First-principles data

ordered CdTe0.8S0.2 (P3m1) by hybrid DFT (HSE06) → least vertical distance from the holes' band to the next, near its edge, in HSE06 0.12 eV
PbGe2I6 (P-31m), carriers: holes by hybrid DFT (HSE06) → least vertical distance from the holes' band to the next, near its edge, in HSE06 0.27 eV, mean hole mass within the layers in HSE06 1.047 mₑ
Ag2BeSnSe4 (I-4), carriers: holes by hybrid DFT (HSE06) → least vertical distance from the holes' band to the next, near its edge, in HSE06 0.10 eV